First-principles data

We ran SevenNet-l3i5 (machine-learned potential) on In$_4$Al$_2$P$_3$As$_3$ (P3m1) and found that its elastic constant C$_{44}$ is 25.58 GPa, its Hill-averaged Poisson ratio is 0.284, its empirically predicted hardness H$_V$ is 4.519 GPa, its polycrystalline longitudinal sound velocity is 4.739 km s⁻¹, its transverse acoustic velocity v$_T$ in polycrystalline form is 2.603 km s⁻¹ and its elastic Debye temperature θ$_D$ is 291.5 K. When Lu$_2$ScAlO$_6$ (R-3) (R-3 chemical order, 64% hetero-pairs) is calculated with DFT (PBE), the calculated band gap is 4.29 eV.